Calculated properties

Task: estimate the DFT-r2SCAN result for the (001) facet of Sc2SiSe (Cmcm) (5.6 Å slab).
Answer: mean distance to the closest neighbouring atom 2.608 Å, geometric slab thickness excluding atomic radii 3.953 Å and shortest interatomic distance 2.438 Å